Within DFT-PBEsol, Fe2Pd8Sb [C2/m] is found to have a density of states within about 0.4 eV of the Fermi energy of 0.726 states/eV per atom, a spin polarization ratio near the Fermi energy of -45.36 %, a Voigt–Reuss–Hill shear modulus of 55.02 GPa, a modulus of elasticity (Hill average) of 150.0 GPa, a highest spin magnetic moment among all atomic sites of 3.220 μ_B and a VRH Poisson's ratio of 0.363.